{"formula": "amorphous HfO2 with 6.7 F per nm²", "case": "surface O atom (bonded to Hf, and to Mo of the adsorbate; 2.5 Å below the adsorbate-free surface's top heavy atom) beside intact adsorbed MoF6, coverage 0.84 per nm²", "xc": "r2SCAN on r2SCAN+rVV10 geometries", "remark": "one small patch, and a learned potential made the glass; the surface is metastable, as it has a lower form; a bond of the surface opens; less sure, as electrons probably drifted into a level that the hole pulls down", "Bader charge on core-ionised O, counting the hole's positive charge [e]": -0.64}
{"formula": "an NbOI2-type monolayer of NbOCl2", "case": "at +4% strain along the halogen-bridged axis with the other axis held, uniform polarization reversal at fixed lattice, at the transition state", "xc": "r2SCAN+rVV10", "remark": "not checked against measurements", "minimum Nb–O distance for 6-fold coordinated Nb [Å]": 1.82, "maximum Nb-O distance for Nb with 6 neighbors [Å]": 2.05, "minimum Nb–Cl distance for 6-fold coordinated Nb [Å]": 2.45, "maximum Nb-Cl distance for Nb with 6 neighbors [Å]": 2.55}
{"formula": "hydroxylated (101) surface of α-cristobalite SiO₂, 4.9 OH nm⁻², all single silanols", "case": "reaction O-AlMeCl* + OH → O-AlCl(OH)* + Me (ligand's substitution by a radical; following O-H* + AlMe2Cl → O-AlMeCl* + CH4; the grafted Al is bonded to one O and one OH of the surface), 1.63 nm² supercell", "xc": "rev-vdW-DF2//r2SCAN+rVV10", "remark": "not checked against measurements; the surface has already gained unpaired spins", "E_ads before reaction (negative = bound) [eV]": -1.66}
{"formula": "wurtzite AlN", "sg": "P63mc", "case": "O on N's site next to S on N's site, charge +1, spin 1/2, about C1 symmetry, nucleus: N with 4 Al at 1.86 to 1.89 Å, 3.29 Å from the atom with the most spin", "xc": "DFT-HSE06", "remark": "this charge is never the stable one", "¹⁴N HFC principal value Aii (lowest in magnitude) [MHz]": 26.7, "principal component of A(¹⁴N) with the second-largest magnitude [MHz]": 26.9, "largest-magnitude principal value of the ¹⁴N hyperfine tensor [MHz]": 34.8, "core-polarization contribution to the ¹⁴N isotropic hyperfine coupling constant [MHz]": -2.05}
{"formula": "interstitial C near the polar-face SiO₂/4H-SiC interfaces, model 3", "case": "0.6 Å into the amorphous SiO2 from interface 2, the C face, (000-1), of 4H-SiC against SiO2, bonded to 1 C + 1 O at charge +2, bonded to 1 C + 1 H + 2 Si at charge -2, Fermi level at the VBM of 4H-SiC, against graphite", "xc": "DFT-HSE06", "remark": "one site in one model; includes a wider rearrangement of the stack; not checked against measurements", "formation energy (q = 0) [eV]": 2.91}
{"formula": "rhombohedral BaTiO3", "sg": "R3m", "case": "Au on Ba's site", "xc": "DD-RSH-CAM", "remark": "spin-orbit coupling matters here, and is left out; less sure for a partly filled d or f shell; this method missed its lab check", "(+/−) thermodynamic transition level above the valence band edge [eV]": 2.44, "(+/−) thermodynamic transition level below the conduction band edge [eV]": 2.75}
{"formula": "Ta(CH₃)₃Cl₂(ads) → Ta(CH₂)(CH₃)₂Cl₂(ads) + H(ads) on Al-terminated Al₃Ta(110), CH₃-precovered at 7.2 nm⁻²", "case": "supercell area of 1.4 nm²", "xc": "harmonic transition-state theory on RPBE//rev-vdW-DF2", "remark": "the layer has a lower arrangement that the search missed; a lower path may have been missed; may be too fast, as any rise to the separated fragments isn't counted; the reactant is unbound in this method, so this means little", "log₁₀ of the forward rate constant kf (s⁻¹) at 200 °C": -16.7, "log₁₀ of the forward rate constant kf (s⁻¹) at 300 °C": -11.8, "log₁₀ of the forward rate constant kf (s⁻¹) at 400 °C": -8.3}
{"formula": "bare Ru(0001) surface", "case": "band of the C-H stretch of CH3 bonded to Si (the higher in wavenumber of 2 such; one mode per cell) at the reacting site after the step SiMe3* → SiMe2* + Me* (earlier: SiMe3(NMe2) dissociates at its bond to NMe2), 1.0 nm² surface cell", "xc": "DFT-PBEsol", "remark": "the product may have lower forms", "bond length averaged over the stretching bonds [Å]": 1.104}